Calculated properties

When Ag$_{5}$Na$_{2}$Zn$_{5}$ (Pmmm) is calculated with DFT-r2SCAN, the theoretical band gap is 0.0 eV. We ran DFT-HSE06 on Ba$_{6}$Mo$_{3}$O$_{18}$Se (R3) and found that its net moment is 0.0 μB per atom. We ran HSEsol on Al$_{8}$In$_{3}$NdSb$_{12}$ (P1) and found that its volume is 31 Å³ per atom. When Ba$_{24}$GeO$_{32}$Sr$_{7}$ (R3m) is calculated with DFT-r2SCAN, the shear modulus is 28 GPa and the Young's modulus is 75 GPa. When AlO$_{4}$SmSr (I4mm) is calculated with r²SCAN+rVV10, the mean electron mass is 0.55 electron masses. When a (10$\bar{1}$2)-oriented surface of Co$_{3}$Mn$_{2}$Si (P$\bar{3}$m1) (slab: large) is calculated with DFT-r2SCAN, the adsorption energy of H2O by r2SCAN is -0.48 eV, the adsorption energy of NH3 by r2SCAN is -0.82 eV and the adsorption energy of H2O less that of NH3 by r2SCAN is 0.339 eV. We ran DFT-r2SCAN on In$_{7}$La$_{3}$Pt$_{4}$ (C2/m) and found that its energy of formation is -0.9 eV per atom. When a (001)-oriented surface of CaGeNi (P4/nmm) is calculated with RPBE, the adsorption energy of OH by RPBE is -1.30 eV. When Cd$_{2}$MgSe$_{4}$Zn (I$\bar{4}$2m) is calculated with r²SCAN+rVV10, the energy of formation is -0.9 eV per atom. When HgO$_{6}$Ta$_{2}$ (Pbcn) is calculated with r²SCAN+rVV10, the bulk modulus is 131 GPa. When BaSnSi3O9 (P-6c2) is calculated with DD-r²SCANH with spin-orbit coupling, the theoretical band gap is 8.0 eV. We ran DFT-r2SCAN on F$_{5}$Li$_{2}$Sb (Cm) and found that its net moment is 0.0 μB per atom. When Al$_{2}$Ge$_{2}$O$_{7}$ (P2$_{1}$/c) is calculated with r²SCAN+rVV10, the density is 4.17 g/cm³, the energy above competing phases is 101 meV/atom and the cohesive energy is 5.68 eV/atom. When a (321)-oriented surface of CuGeZr$_{4}$ (I422) is calculated with DFT-r2SCAN, the surface energy is 1.9 J/m². We ran DFT-r2SCAN on Mn2NF (Cm) and found that its energy of formation is -1.3 eV per atom. When Cl$_{2}$Li$_{4}$O (I4/mmm) is calculated with DFT-r2SCAN, the net moment is 0.0 μB per atom.